Calculated properties

## Ce2Cl3Br3 [Pm]
PBE+D3 results
net spin moment: 0.25 μB per atom

## FeNaAs [P4/nmm]
PW91 results
net spin moment: 0.00 μB per atom

## CrCo3Ge2O8 [Imma]
PBE+U results
net spin moment: 0.86 μB per atom

## FeScLa2O6 [R-3]
mBJ results
net spin moment: 0.50 μB per atom